compound & symmetry & method & remark & result & observed \\
\hline
AgCu3K4 & Pmm2 & r²SCAN & - & ρ 2.895 g/cm³; average nearest-neighbor distance ⟨dNN⟩ 2.862 Å; length of lattice vector a 4.556 Å; lattice constant b 4.977 Å; lattice constant c 11.51 Å; average nearest-neighbor distance around K (CN = 2) 3.280 Å & - \\
Li2SiSrTe4 & I222 & r²SCAN & - & ρ 4.387 g/cm³; average nearest-neighbor distance ⟨dNN⟩ 2.714 Å; length of lattice vector a 7.486 Å; lattice constant b 7.486 Å; lattice constant c 8.645 Å; Li-site bond length averaged over the 5 nearest neighbours 3.109 Å & - \\
CuPtTi & P4/nmm & r²SCAN & - & ρ 11.66 g/cm³; average nearest-neighbor distance ⟨dNN⟩ 2.584 Å; length of lattice vector a 3.281 Å; lattice constant c 8.109 Å; Cu-site bond length averaged over the 14 nearest neighbours 2.830 Å & - \\
AgCdZr6 & Pm-3 & r²SCAN & - & ρ 7.339 g/cm³; average nearest-neighbor distance ⟨dNN⟩ 2.855 Å; length of lattice vector a 5.579 Å; Cd-site bond length averaged over the 12 nearest neighbours 3.124 Å & - \\
Sn2CSi & C2 & PBEsol & - & ρ 5.780 g/cm³; average nearest-neighbor distance ⟨dNN⟩ 1.999 Å; length of lattice vector a 8.965 Å; lattice constant b 7.968 Å; lattice constant c 6.019 Å; lattice parameter β (conventional cell) 132.1 ° & - \\
CaGa2O4 & Cmcm & r²SCAN & - & ρ 5.580 g/cm³; average nearest-neighbor distance ⟨dNN⟩ 2.000 Å; length of lattice vector a 3.017 Å; lattice constant b 9.825 Å; lattice constant c 9.779 Å; Ga-site bond length averaged over the 6 nearest neighbours 2.029 Å & - \\
In4Pb3Sn & C222 & PBEsol & - & ρ 9.031 g/cm³; average nearest-neighbor distance ⟨dNN⟩ 3.352 Å; average nearest-neighbor distance around Sn (CN = 12) 3.382 Å; average nearest-neighbor distance around Pb (CN = 12) 3.397 Å & - \\
InOPS3 & P1 & r²SCAN & - & ρ 3.086 g/cm³; average nearest-neighbor distance ⟨dNN⟩ 1.887 Å; length of lattice vector a 5.406 Å; lattice constant b 5.814 Å; lattice constant c 5.861 Å; average distance from the In site to its first coordination shell 2.125 Å & - \\
InNi2Sn5Sr2 & Amm2 & r²SCAN & - & ρ 6.789 g/cm³; average nearest-neighbor distance ⟨dNN⟩ 2.709 Å; length of lattice vector a 6.684 Å; lattice constant b 6.692 Å; lattice constant c 10.95 Å; nearest-neighbor distance averaged over Sn atoms 2.546 Å & - \\
AcLuS3 & Cmcm & HSE06 & - & ρ 6.676 g/cm³; average nearest-neighbor distance ⟨dNN⟩ 2.724 Å; length of lattice vector a 4.003 Å; lattice constant b 12.80 Å; lattice constant c 9.671 Å; S-site bond length averaged over the 2 nearest neighbours 2.691 Å & - \\
CsLiO4Os & I-4 & r²SCAN & - & ρ 4.394 g/cm³; average nearest-neighbor distance ⟨dNN⟩ 1.995 Å; length of lattice vector a 6.169 Å; lattice constant c 7.826 Å; Li-site bond length averaged over the 4 nearest neighbours 2.041 Å & - \\
Si2Ge3C & Imm2 & r²SCAN & - & ρ 4.430 g/cm³; average nearest-neighbor distance ⟨dNN⟩ 2.141 Å; length of lattice vector a 3.681 Å; lattice constant b 11.12 Å; lattice constant c 5.240 Å; nearest-neighbor distance averaged over Si atoms 2.355 Å & - \\
As2SbZn & Cm & PBEsol & - & ρ 6.450 g/cm³; average nearest-neighbor distance ⟨dNN⟩ 2.543 Å; length of lattice vector a 7.286 Å; lattice constant b 3.779 Å; lattice constant c 7.197 Å; lattice parameter β (conventional cell) 118.9 ° & - \\
Li2PdIn & F-43m & r²SCAN & - & ρ 6.080 g/cm³; average nearest-neighbor distance ⟨dNN⟩ 2.753 Å; length of lattice vector a 6.357 Å; Pd-site bond length averaged over the 8 nearest neighbours 2.753 Å & - \\
AcNaSe2Sr2Te2 & P2/m & HSE06 & - & ρ 5.159 g/cm³; average nearest-neighbor distance ⟨dNN⟩ 3.173 Å; length of lattice vector a 7.955 Å; lattice constant b 4.547 Å; lattice constant c 7.987 Å; lattice parameter β (conventional cell) 110.9 ° & - \\
Cu4TiTe3S & Cm & HSE06 & - & ρ 5.859 g/cm³; average nearest-neighbor distance ⟨dNN⟩ 2.415 Å; length of lattice vector a 8.224 Å; lattice constant b 8.372 Å; lattice constant c 7.092 Å; lattice parameter β (conventional cell) 123.7 ° & - \\
Cd3S2Se & Immm & PBEsol & - & ρ 6.498 g/cm³; average nearest-neighbor distance ⟨dNN⟩ 2.692 Å; length of lattice vector a 3.857 Å; lattice constant b 5.481 Å; lattice constant c 11.61 Å; Cd-site bond length averaged over the 6 nearest neighbours 2.736 Å & - \\
Lu3O7Ta & C2221 & PBEsol & - & ρ 9.782 g/cm³; average nearest-neighbor distance ⟨dNN⟩ 2.070 Å; length of lattice vector a 7.413 Å; lattice constant b 10.29 Å; lattice constant c 7.281 Å; average distance from the Lu site to its first coordination shell 2.346 Å & - \\
Al2Li2Se3Te & C2 & r²SCAN & - & ρ 3.616 g/cm³; average nearest-neighbor distance ⟨dNN⟩ 2.466 Å; length of lattice vector a 12.42 Å; lattice constant b 5.949 Å; lattice constant c 6.068 Å; lattice parameter β (conventional cell) 117.7 ° & - \\
AgCu & P-6m2 & r²SCAN & - & ρ 9.760 g/cm³; average nearest-neighbor distance ⟨dNN⟩ 2.713 Å; length of lattice vector a 2.773 Å; lattice constant c 4.381 Å; Cu-site bond length averaged over the 12 nearest neighbours 2.743 Å & AgCu (amorphous): density = 9.75 g/cm³ (metallic glass) \\
IrMgScSi & F-43m & r²SCAN & - & ρ 7.831 g/cm³; average nearest-neighbor distance ⟨dNN⟩ 2.712 Å; length of lattice vector a 6.262 Å; Si-site bond length averaged over the 8 nearest neighbours 2.712 Å & - \\
Al6PSb5 & P3m1 & r²SCAN & - & ρ 3.979 g/cm³; average nearest-neighbor distance ⟨dNN⟩ 2.593 Å; length of lattice vector a 4.273 Å; Al-site bond length averaged over the 4 nearest neighbours 2.628 Å & - \\
TiNi & P4/nmm & r²SCAN & - & ρ 6.581 g/cm³; average nearest-neighbor distance ⟨dNN⟩ 2.482 Å; length of lattice vector a 3.087 Å; lattice constant c 5.643 Å; Ti-site bond length averaged over the 14 nearest neighbours 2.811 Å & TiNi (phase not stated): density = 6.45 g/cm³ (near-equiatomic alloy) \\
SnTi2CGe2 & I-4m2 & PBEsol & - & ρ 5.043 g/cm³; average nearest-neighbor distance ⟨dNN⟩ 2.305 Å; length of lattice vector a 3.743 Å; lattice constant c 17.47 Å; Ti-site bond length averaged over the 2 nearest neighbours 2.015 Å & - \\
Br2ClLu & P1 & r²SCAN+rVV10 & - & ρ 4.915 g/cm³; average nearest-neighbor distance ⟨dNN⟩ 2.660 Å; length of lattice vector a 6.760 Å; lattice constant b 6.819 Å; lattice constant c 7.369 Å; Lu-site bond length averaged over the 6 nearest neighbours 2.687 Å & - \\
V2ZnZr3 & P4/mmm & r²SCAN & not the ground state; doubtful & ρ 6.683 g/cm³; average nearest-neighbor distance ⟨dNN⟩ 2.861 Å; length of lattice vector a 3.304 Å; lattice constant c 10.04 Å; V-site bond length averaged over the 12 nearest neighbours 2.998 Å & - \\
LaPrPt10 & Immm & PBEsol & - & ρ 17.05 g/cm³; average nearest-neighbor distance ⟨dNN⟩ 2.741 Å; length of lattice vector a 5.356 Å; lattice constant b 8.753 Å; lattice constant c 9.268 Å; average nearest-neighbor distance around Pr (CN = 18) 3.331 Å & - \\
Br2CdCl2Cs2 & I4/mmm & r²SCAN & - & ρ 4.012 g/cm³; average nearest-neighbor distance ⟨dNN⟩ 2.955 Å; length of lattice vector a 5.347 Å; lattice constant c 17.63 Å; Cs-site bond length averaged over the 9 nearest neighbours 3.693 Å & - \\
WNb5C6 & P-6m2 & PBEsol & - & ρ 8.946 g/cm³; average nearest-neighbor distance ⟨dNN⟩ 2.232 Å; length of lattice vector a 3.002 Å; lattice constant c 17.14 Å; Nb-site bond length averaged over the 6 nearest neighbours 2.256 Å & - \\
Ca5Ge2MgO2 & Imm2 & r²SCAN & - & ρ 3.366 g/cm³; average nearest-neighbor distance ⟨dNN⟩ 2.409 Å; length of lattice vector a 6.610 Å; lattice constant b 8.984 Å; lattice constant c 6.679 Å; average nearest-neighbor distance around Ca (CN = 2) 2.366 Å & - \\
AlGaO4Zn & R3m & r²SCAN & - & ρ 5.220 g/cm³; average nearest-neighbor distance ⟨dNN⟩ 1.922 Å; length of lattice vector a 3.113 Å; lattice constant c 25.70 Å; Al-site bond length averaged over the 6 nearest neighbours 2.015 Å & - \\
Cd2MgSe6Zn3 & P1 & r²SCAN & - & ρ 5.045 g/cm³; average nearest-neighbor distance ⟨dNN⟩ 2.495 Å; length of lattice vector a 7.182 Å; lattice constant b 7.183 Å; lattice constant c 7.187 Å; Se-site bond length averaged over the 4 nearest neighbours 2.542 Å & - \\